Computed values

Crystal	Case	Method	Remark	Shortest Ir–Ir bond length [angstrom]	max. Ir-Ir bond distance [angstrom]	r(Ir_surf–Mo_ads) [angstrom]
bare Ir(111) slab	surface Ir atom (bonded to 9 Ir, and to Mo of the adsorbate; 0.1 Å above the adsorbate-free surface's top heavy atom) beside the adsorbed product of the step MoO2Cl2 → MoO2Cl* + Cl*, at a coverage of 0.98/nm²	r2SCAN+rVV10	the product may have lower forms	2.65	2.84	2.46